{"formula": "methylated a-SiO2 slab modeling SiOCH, bearing 2.8 Si-CH3 groups and 1.4 OH groups per nm²", "case": "reaction O-[C3H9Si]* + SiH2(NEt2)2 → O-SiH2(NEt2)* + [C3H9Si]NEt2 (SiH2(NEt2)2 = bis(diethylamino)silane) at a full inhibitor layer of (dimethylamino)trimethylsilane (bound by SiMe3(NMe2) + H* → SiC3H9* + C2H7N; 0.7 per nm²), A = 1.45 nm², P = 10 Pa", "xc": "transition-state theory on r2SCAN+rVV10", "remark": "not checked against measurements; an unconfirmed saddle; one patch of a glass that a learned potential made; the slab may have a lower form; with estimated vibrations", "log₁₀ of the Arrhenius prefactor for the surface reaction starting from the adsorbed state, in s⁻¹, at 250 °C": 11.4, "log10 of the forward rate constant from the adsorbed state (s⁻¹) at 250 °C": -6.3}
{"formula": "clean tungsten (110) surface", "case": "reaction HfCpCl3 → C5H4Cl3Hf* + H* (by C-H scission; HfCpCl3 = trichloro(cyclopentadienyl)hafnium) at a full inhibitor layer of acetic acid (bound by AcOH → C2H3O2* + ½ H2; 7.4 per nm²), less one molecule per cell,, A = 1.48 nm², P = 10 Pa", "xc": "transition-state theory on r2SCAN+rVV10", "remark": "not checked against measurements; from a constrained structure, not a true saddle; with estimated vibrations", "log₁₀ of the Arrhenius prefactor for the surface reaction starting from the adsorbed state, in s⁻¹, at 250 °C": 12.2, "log10 of the forward rate constant from the adsorbed state (s⁻¹) at 250 °C": -23.4}
{"formula": "clean ruthenium (0001) surface", "case": "reaction Ru(C6H6)(chd) → Ru(chd)* + C6H6* (Ru(C6H6)(chd) = (benzene)(1,3-cyclohexadiene)ruthenium) at a full inhibitor layer of butanethiol (bound by BuSH → C4H9S* + ½ H2; 5.7 per nm²), less one molecule per cell,, A = 1.57 nm², P = 10 Pa", "xc": "transition-state theory on r2SCAN+rVV10", "remark": "not checked against measurements; a structure isn't fully relaxed; an upper limit; from a constrained structure, not a true saddle; the true top may be higher; with estimated vibrations", "log₁₀ of the Arrhenius prefactor for the surface reaction starting from the adsorbed state, in s⁻¹, at 250 °C": 11.9, "log10 of the forward rate constant from the adsorbed state (s⁻¹) at 250 °C": -5.9}